Calculated properties

At the r²SCAN+SOC level, Mn2CaP2 in P-3m1 shows a net magnetic moment of 1.22 μB per atom.
At the LDA level, InMn2AgTe4 in I-42m ((001) plane strained biaxially by -0.75%) shows a net magnetic moment of 0.00 μB per atom.
At the WC level, D019 Mn3Ge shows a net magnetic moment of 2.01 μB per atom. In the lab, Mn3Ge (D0_22, I4/mmm) shows a saturation moment per atom of 0.23 μB (298 K, composition Mn3.4Ge).
At the optB88-vdW level, TiWS2Te2 in P-6m2 shows a net magnetic moment of 0.03 μB per atom.
According to rVV10, VCdI4 in C2/m has a net magnetic moment of 0.50 μB per atom.
At the BEEF-vdW level, CoCu2Br4 in I-42m shows a net magnetic moment of 0.43 μB per atom.
According to AM05, Cr2AlY6N3 in C2/m (remark: not the ground state) has a net magnetic moment of 0.70 μB per atom.
According to LDA, Co2Cu2Al in I4/mmm has a net magnetic moment of 0.21 μB per atom.
According to r2SCAN, InEr3O in Pm-3m has a net magnetic moment of 1.58 μB per atom.
According to PBEsol, BaEu4Y in P4/mmm has a net magnetic moment of 5.01 μB per atom.
According to AM05, magnetite (triiron tetraoxide) (remark: doubtful: the run may have ended in a false, metastable or unconverged electronic or spin state) has a net magnetic moment of 1.85 μB per atom. As measured, Fe3O4 (Fd-3m) has a saturation moment per atom of 0.586 μB (approximate).
At the HSE06 level, RuPdF6 in R-3 (+1% biaxial strain in (0001), no Poisson relaxation) shows a net magnetic moment of 0.50 μB per atom.
At the HSE06 level, nickel(II) perrhenate (NiRe2O8) in P-3m1 shows a net magnetic moment of 0.18 μB per atom.
According to optB86b-vdW, NaMnCl3 in R-3 (+3% biaxial strain in the (11-20) plane) has a net magnetic moment of 1.00 μB per atom.
According to PBEsol, CoSrS2O8 in C2/m (at the lattice parameters of BaCoS2O8) has a net magnetic moment of 0.25 μB per atom.
According to HSE06, Ag3Ti in P63/mmc (+2% biaxial strain in (0001), no Poisson relaxation) has a net magnetic moment of 0.53 μB per atom.